Simulation summary

Task: estimate the ωB97X-D3(BJ) result for the gas-phase oxidative addition MoCp(CO)(NO) + HBr → MoHCpBr(CO)(NO) (remark: the path may end in a higher isomer of the product).
Answer: Hirshfeld charge on Mo in the product 0.41 e

Q: What does ωB97X-D3(BJ) give for the addition reaction MoO₂Cl₂ + HF → MoO(OH)Cl₂F in the gas phase?
A: The Hirshfeld charge on Mo in the product is 0.94 e.